Calculated properties

Q: What does PET-MAD-S 1.6 (machine-learned potential) give for orthorhombic Ti₃WIrCu₅ (Amm2, no. 38)?
A: The cell volume per atom is 13.7 Å3/atom.

Task: estimate the DFT (PBEsol) result for orthorhombic CsCu₂I₃ (Cmcm, no. 63).
Answer: m_e* 0.27 m0

Q: What does PET-OMat-S (machine-learned potential) give for tetragonal barium tritelluride (BaTe₃) (P-42₁m, no. 113) (uniaxial [100] strain of +2.4%, laterally clamped) (remark: without LO-TO splitting)?
A: The maximum zone-center phonon frequency (no LO-TO splitting) is 137 cm-1.

Q: What does SCAN give for tetragonal SiSeH₂ (P4/mmm, no. 123) (constrained to the SiTeH₂ lattice)?
A: The DOS near E_F (about ±0.2 eV) is 0.417 states/eV per atom.

Task: estimate the DFT (PBE) result for rhombohedral NbV₂MoS₆ (R3, no. 146) (ε_biax = +1% in the (0001) plane).
Answer: total magnetic moment per atom 0.09 μ_B/atom

Q: What does r2SCAN meta-GGA give for Ruddlesden-Popper Sr2SnO4 (I4/mmm)?
A: The a-axis lattice constant is 4.063 Å, the c is 12.66 Å, the ρ is 5.690 g cm⁻³, the avg. NN distance r_NN is 2.150 Å, the distance from tin to the closest atom in its first coordination shell is 2.031 Å and the distance from tin to the furthest atom in its first coordination sphere is 2.066 Å.
Experimentally, it has a = 4.037, c = 12.53 Å (K2MgF4 type).

Q: What does HSE06 hybrid DFT give for a two-dimensional (2D) nanosheet of ordered Bi₂S₁.₅Te₁.₅?
A: The computed lowest direct band-gap energy E_dir is 1.255 eV.

Q: What does DFT (PBE) give for ZrTiN2 (R-3m)?
A: The cell volume per atom is 11.0 Å3/atom.

Task: estimate the LDA+SOC result for trigonal Ga₃N₂Sb (P3m1, no. 156) (ε_biax = +0.75% in the (0001) plane) (remark: doubtful: the k-mesh, or the interpolation on it, may be too coarse).
Answer: DOS near E_F (about ±0.2 eV) 0.186 states/eV per atom

Task: estimate the DFT (PBEsol) result for tetragonal ordered Cd₀.₅Hg₀.₅Te (P4/mmm, no. 123).
Answer: DOS near E_F (about ±0.2 eV) 0.484 states/eV per atom, Fermi-surface average of v_F 6.833 10⁵ m/s, Hill-averaged shear modulus G_H 22.41 GPa, Young's modulus (Voigt–Reuss–Hill average) 59.55 GPa, elastic tensor component C11 87.68 GPa and elastic tensor component C12 51.90 GPa

Q: What does MACE-MPA-0 (machine-learned potential) give for Cu2CoGa (Fm-3m)?
A: The heat of formation is 0.05 eV/atom.

Task: estimate the PET-OMAD-S (machine-learned potential) result for tetragonal ordered Mg₀.₂Cd₀.₈S₀.₈Se₀.₂ (I-4m2, no. 119).
Answer: heat of formation -0.77 eV/atom

Q: What does rVV10 give for hexagonal NbWSe₄ (P-6m2, no. 187)?
A: The DOS near E_F (about ±0.2 eV) is 0.488 states/eV per atom.

Task: estimate the PET-OMAD-S (machine-learned potential) result for tetragonal ordered W₀.₅Mo₀.₅Se₃ (P4/mmm, no. 123).
Answer: cell volume per atom 29.1 Å3/atom

Task: estimate the optB86b-vdW result for L12 scandium trialuminide (remark: doubtful).
Answer: Fermi-surface average of v_F 7.402 10⁵ m/s

Task: estimate the DFT (PBEsol) result for trigonal Al₄N₃P (P3m1, no. 156).
Answer: a-axis lattice constant 3.266 Å, c 10.81 Å, ρ 3.009 g cm⁻³ and avg. NN distance r_NN 1.948 Å